Formula; System; Method; Remark; Intrinsic coercive field for forward switching, from the steepest slope of the energy path [MV/cm]; Homogeneous-switching coercive field from the path's steepest slope, backward [MV/cm]
oxygen-deficient ferroelectric o-phase Hf0.5Zr0.5O2 (Pca2_1), uncompensated, O-site vacancy fraction 1.56%; σ = 0, one Hf16Zr16O63 SQS supercell, coherent polarization reversal with polar/spacer layer exchange; DFT (LDA); "the same calculation in r2SCAN+rVV10 missed its lab check; real films switch at far lower fields"; 14.5; 12.3
polar orthorhombic (Pca21) ZrO2 with Ge on 6.25% of the cation sites; (001) film at +1% biaxial strain, one quasi-random Zr30Ge2O64 cell, uniform polarization reversal through the tetragonal structure; DFT (LDA); "the same calculation in r2SCAN+rVV10 missed its lab check; the tetragonal structure is distorted; real films switch at far lower fields"; 7.8; 6.7